First-principles data

monoclinic In2Te2Se (Cc) by r2SCAN → mass per unit volume 5.31 g/cm³, energy relative to competing phases 8 meV/atom, cohesive energy 2.90 eV/atom
orthorhombic intermetallic Na2Au (Cmcm) by r2SCAN → mass per unit volume 4.64 g/cm³, energy relative to competing phases 183 meV/atom, cohesive energy 1.96 eV/atom, DOS(EF) 0.26 per eV per atom
orthorhombic strontium zirconium trioxide (Pnma) by r2SCAN → mass per unit volume 5.43 g/cm³, energy relative to competing phases -38 meV/atom, cohesive energy 6.79 eV/atom; vs experiment: density 5.45 g/cm³
N-phase sodium metaniobate by r2SCAN+rVV10 → mass per unit volume 4.60 g/cm³, energy relative to competing phases -51 meV/atom, cohesive energy 6.07 eV/atom; vs experiment: NaNbO3 (Pbcm): density 4.57 g/cm³ (theoretical (X-ray) density)
Na2CdSn (P63/mmc) by rev-vdW-DF2 → mass per unit volume 4.19 g/cm³, energy relative to competing phases -39 meV/atom, DOS(EF) 0.08 per eV per atom
orthorhombic TiNiGe (titanium nickel germanide) (Pnma) by r2SCAN → mass per unit volume 7.23 g/cm³, energy relative to competing phases 48 meV/atom, cohesive energy 5.11 eV/atom, DOS(EF) 0.12 per eV per atom; vs experiment: density 7.11 g/cm³ (NiTiSi type, 293 K, X-ray density, X-ray diffraction)
cubic Na3Al3(BO3)4 (I-43d) by r2SCAN → mass per unit volume 2.36 g/cm³, energy relative to competing phases 63 meV/atom, cohesive energy 6.03 eV/atom
hexagonal Hf3Mo3BAs2 (P-62m) by r2SCAN → mass per unit volume 11.43 g/cm³, cohesive energy 6.01 eV/atom, DOS(EF) 0.57 per eV per atom
triclinic MgHgAsO4 (P-1) by r2SCAN+rVV10 → mass per unit volume 6.17 g/cm³, energy relative to competing phases 7 meV/atom, cohesive energy 4.16 eV/atom
orthorhombic NaMg2Se2Cl (Cmc21) by r2SCAN → mass per unit volume 2.68 g/cm³, cohesive energy 3.39 eV/atom
tetragonal ZrN2 (zirconium nitride) (I4/mcm) by r2SCAN+rVV10 → mass per unit volume 6.61 g/cm³, energy relative to competing phases 422 meV/atom, cohesive energy 6.24 eV/atom, DOS(EF) 0.13 per eV per atom
rhombohedral CaCrF6 (calcium chromium fluoride) (R-3) by r2SCAN+U → mass per unit volume 3.00 g/cm³, energy relative to competing phases -20 meV/atom
vacancy-ordered double perovskite Cs2TeCl6 (Fm-3m) by r2SCAN+rVV10 → mass per unit volume 3.60 g/cm³, energy relative to competing phases -107 meV/atom, cohesive energy 2.94 eV/atom; vs experiment: density 3.51 g/cm³ (cubic)
trigonal HfCu2P2 (hafnium copper phosphide) (P-3m1) by r2SCAN → mass per unit volume 8.05 g/cm³, energy relative to competing phases -65 meV/atom, cohesive energy 4.92 eV/atom, DOS(EF) 0.10 per eV per atom
orthorhombic In2Ta3S6 (indium tantalum sulfide) (Amm2) by r2SCAN → mass per unit volume 6.84 g/cm³, energy relative to competing phases 9 meV/atom, cohesive energy 5.28 eV/atom, DOS(EF) 0.24 per eV per atom
HfIr (Cmcm) by r2SCAN → mass per unit volume 17.33 g/cm³, cohesive energy 7.74 eV/atom, DOS(EF) 0.507 per eV per atom
tetragonal Ca2InH2 (calcium indium hydride) (I4/mmm) by PBEsol → mass per unit volume 3.46 g/cm³, DOS(EF) 0.49 per eV per atom
TlBiS2 (I41/amd) by r2SCAN+rVV10 → mass per unit volume 7.62 g/cm³, cohesive energy 3.14 eV/atom, DOS(EF) 0.112 per eV per atom
trigonal intermetallic Ba3CdIn2 (P-3m1) by PBE → mass per unit volume 5.36 g/cm³, energy relative to competing phases 11 meV/atom, cohesive energy 2.23 eV/atom, DOS(EF) 0.67 per eV per atom
HfTe3 (Cmcm) by rev-vdW-DF2 → mass per unit volume 8.31 g/cm³, energy relative to competing phases 195 meV/atom, DOS(EF) 0.29 per eV per atom
orthorhombic LiNdTi2O6 (lithium neodymium titanium oxide) (Pmc21) by PBEsol → mass per unit volume 5.13 g/cm³
tetragonal intermetallic Mn3AgAu (P4/nmm) by r2SCAN → mass per unit volume 9.83 g/cm³, energy relative to competing phases 8 meV/atom, cohesive energy 3.39 eV/atom, DOS(EF) 0.31 per eV per atom
monoclinic RbKTa2O6 (rubidium potassium tantalum oxide) (Cm) by r2SCAN → mass per unit volume 7.46 g/cm³, energy relative to competing phases 11 meV/atom, cohesive energy 6.33 eV/atom
orthorhombic intermetallic HfZrCu (Ima2) by r2SCAN → mass per unit volume 9.87 g/cm³, cohesive energy 5.41 eV/atom, DOS(EF) 1.228 per eV per atom
orthorhombic CaCuScS3 (calcium copper scandium sulfide) (Cmcm) by r2SCAN → mass per unit volume 3.58 g/cm³, energy relative to competing phases 2 meV/atom, cohesive energy 4.96 eV/atom
monoclinic AgSb2S3Br (P21/m) by r2SCAN → mass per unit volume 4.73 g/cm³, energy relative to competing phases 58 meV/atom, cohesive energy 2.90 eV/atom
hexagonal intermetallic TmHgPb (P-62m) by r2SCAN → mass per unit volume 12.40 g/cm³, DOS(EF) 0.574 per eV per atom
monoclinic MgZnSiP3 (Cc) by r2SCAN → mass per unit volume 2.83 g/cm³, energy relative to competing phases 197 meV/atom, cohesive energy 3.31 eV/atom, DOS(EF) 0.62 per eV per atom
orthorhombic VWP2 (vanadium tungsten phosphide) (Imm2) by PBEsol → mass per unit volume 9.08 g/cm³, DOS(EF) 0.50 per eV per atom
rhombohedral caesium tribromide (R-3m) by r2SCAN → mass per unit volume 4.05 g/cm³, energy relative to competing phases 14 meV/atom, cohesive energy 2.26 eV/atom
monoclinic K4OCl2 (C2/m) by r2SCAN → mass per unit volume 2.17 g/cm³, energy relative to competing phases 27 meV/atom
LaIrPtSi2 (I-4m2) by r2SCAN+rVV10 → mass per unit volume 11.07 g/cm³, cohesive energy 6.58 eV/atom, DOS(EF) 0.52 per eV per atom